Computed values

Sn₅Ni₅K₉O₁₉ in P1
functional: r²SCAN+U
shear modulus: 57 GPa
Young's modulus: 144 GPa

CoV3O9 in C2/c
functional: r²SCAN+U
shear modulus: 28 GPa
Young's modulus: 67 GPa

YLaTlRbSe₄ in P2/m
functional: r²SCAN+rVV10
shear modulus: 24 GPa
Young's modulus: 60 GPa

Cs₆ICl₅ in P4/mmm
functional: r²SCAN+rVV10
shear modulus: 12 GPa
Young's modulus: 30 GPa

Mo₂PbSrO₈ in I-4
functional: r²SCAN+rVV10
shear modulus: 32 GPa
Young's modulus: 85 GPa

Gd5Rh11 in F-43m
functional: r2SCAN
shear modulus: 63 GPa
Young's modulus: 167 GPa

CaCu3Al2 in Pnma
functional: r2SCAN
shear modulus: 40 GPa
Young's modulus: 103 GPa

Mo₉O₂₃F₈ in Pc
functional: r²SCAN+U+rVV10
shear modulus: 30 GPa
Young's modulus: 72 GPa

TiScC in R-3m
functional: r2SCAN
shear modulus: 71 GPa
Young's modulus: 175 GPa

GaHg₂AgS₄ in I-42m
functional: r2SCAN
shear modulus: 17 GPa
Young's modulus: 46 GPa

GaNb₃Si₅ in P3₁21
functional: r2SCAN
shear modulus: 141 GPa
Young's modulus: 335 GPa

ScAlF6 in Fm-3m
functional: r2SCAN
shear modulus: 57 GPa
Young's modulus: 147 GPa

KGe₄Nb₁₆Te₁₆ in P4/m
functional: r²SCAN+rVV10
shear modulus: 12 GPa
Young's modulus: 32 GPa

AgPdMg₂ in Fm-3m
functional: r2SCAN
shear modulus: 33 GPa
Young's modulus: 88 GPa

Tm₂Ca₃Ge₃O₁₂ garnet
functional: r2SCAN
shear modulus: 59 GPa
Young's modulus: 152 GPa

V₁₀Ta₃S₂₅ in P-3m1
functional: r2SCAN
shear modulus: 28 GPa
Young's modulus: 67 GPa

Ba2Sr2Ni8V7SiO32 in P1
functional: r²SCAN+U
shear modulus: 53 GPa
Young's modulus: 136 GPa

Al₅KO₂N₄ in I-4m2
functional: r²SCAN+rVV10
shear modulus: 74 GPa
Young's modulus: 190 GPa

CuNi₂Ho₂ in Immm
functional: r2SCAN
shear modulus: 28 GPa
Young's modulus: 78 GPa

Fe₂CaSi₂ in I4/mmm
functional: r2SCAN
shear modulus: 67 GPa
Young's modulus: 162 GPa

MgPd2Zn in I4/mmm
functional: r2SCAN
shear modulus: 54 GPa
Young's modulus: 143 GPa

Hf2TaW3 in R-3m
functional: r2SCAN
shear modulus: 90 GPa
Young's modulus: 238 GPa

Si3As4O12 in I-43d
functional: r2SCAN
shear modulus: 32 GPa
Young's modulus: 67 GPa

Ir₁₃Co₅Mn₂ in P3m1
functional: r2SCAN
shear modulus: 144 GPa
Young's modulus: 368 GPa